DFT results

Calculations on a Pd interstitial defect in periclase (magnesium monoxide) with DD-RSH-CAM (remark: a lower state may be missing; this method missed its lab check on levels) yield a zero-phonon line for hole capture in charge state 0 of 4.55 eV, a Franck–Condon shift for hole capture at charge 0 of 1.32 eV, a mean phonon energy of the q → q + 1 hole-capture transition with q = 0 of 69 meV, a lower limit of the Huang-Rhys parameter for hole capture at q = 0 of 19.1, a classical barrier for nonradiative hole capture in charge state 0 of 1.98 eV and a PL peak position for radiative hole capture by the 0 charge state of 3.23 eV.
Calculations on an O vacancy with added NH near the a-Al2O3/a-InGaZnO4 interface (0.7 Å from interface 2 on the amorphous InGaZnO4 side) with HSE06 (remark: one site in one model; a lower structure may be missing; the passivant doesn't stay bonded at the defect; includes a wider rearrangement of the stack; an unsure charge correction; not checked against measurements) yield a BE w.r.t. free NH radical (EF at amorphous InGaZnO4 VB maximum, positive = bound) of 3.66 eV.
With RPBE on rescaled rev-vdW-DF2 geometries, we obtain for a single Cu-for-Si substitution 0.6 Å beneath the terminating Ni layer of δ-Ni2Si(100) (c > a > b cell setting) (remark: the same calculation in rev-vdW-DF2 missed its lab check on pure metals; the clean slab may be magnetic) an E_f(Cu_Si) with respect to solid Cu and Si of 1.91 eV.
With a collision-limit estimate on r2SCAN-D4//PBE0-D3(BJ) with Lindemann falloff, we obtain for the gas-phase reaction MoOI2 → MoOI + I (remark: not checked against measurements) an upper bound on the rate constant as log10(k/s⁻¹), 300 °C, 100 Pa N2 of -14.6.
With B2GP-PLYP-D3(BJ)//ωB97X-D3(BJ), we obtain for gaseous Sb(OMe) (name: methoxoantimony) (remark: the singlet is spin-contaminated, so the true gap is probably about twice this) an electronic energy of the singlet state with respect to the triplet state of 0.28 eV.
With PBEsol, we obtain for a single Zr adatom on the Si/Zr-terminated surface of the CrB-type ZrSi(001) slab (surface reconstruction not considered) (remark: not checked against measurements; its lowest form is Zr on Si's site plus Si adatom; this ideal face wouldn't be stable in equilibrium) an E_f,eff (300 °C, stoichiometric bulk reference) of 1.58 eV.
Calculations on B2H6 adsorbed on AlN(0001), with NH2 on three in four of the top Al atoms and NH3 on the rest (coverage 1.00 per nm², intact) with HSE06-D3//r2SCAN+rVV10 (remark: not checked against measurements; the slab has an unscreened polarization field) yield a binding energy to the surface (negative if bound) of -0.28 eV.
With ωB97M-V//ωB97X-D3(BJ), we obtain for the gas-phase dissociation GaMe(NCO) → Ga(NCO) + CH3 (remark: not checked against measurements) a BDE(0 K) of 0.88 eV.
With scalar-relativistic r2SCAN, we obtain for a single gas-phase pair of neutral Cu and Cs atoms (spin treatment: unrestricted, state: lowest found) (remark: the basis may hold a barely bound electron too tightly) a ⟨S²⟩ value at R = 0.4 Å of 0.00.
Calculations on the gas-phase ion-pair formation e⁻ + TaO(NH2)3 → Ta(NH2)3⁺ + O⁻ + e⁻ with ωB97M-V//ωB97X-D3(BJ) (remark: not checked against measurements) yield a thermochemical onset at 0 K of 12.46 eV.
Calculations on a 5-layer stack of WS2 in AbA BcB CaC AbA BaB stacking (site letters run upward through the stack, cations lowercase and anions uppercase) with LDA (remark: not checked against measurements) yield a distance between neighboring atomic planes at the interface of layers 1 and 2 from the bottom of 2.936 Å, a distance between neighboring atomic planes at the interface of layers 2 and 3 from the bottom of 2.940 Å, a distance between neighboring atomic planes at the interface of layers 3 and 4 from the bottom of 2.940 Å and a distance between neighboring atomic planes at the interface of layers 4 and 5 from the bottom of 2.948 Å.
Calculations on the reaction cyclo[C(CH2CH3)(Si)CHCHCHCH]* → (EtCp)* + Si* on Si-terminated IrSi(011) (axes b < a < c) with harmonic transition-state theory on r2SCAN+rVV10//rev-vdW-DF2 (remark: the same calculation in rev-vdW-DF2 missed its lab check on barriers) yield a log10 of the forward rate constant in s⁻¹ at 200 °C of 8.4, a log10 of the forward rate constant in s⁻¹ at 300 °C of 9.2, a log10 of the forward rate constant in s⁻¹ at 400 °C of 9.8 and a log10 of the reverse rate constant in s⁻¹ at 300 °C, per site at unit coverages of 6.5.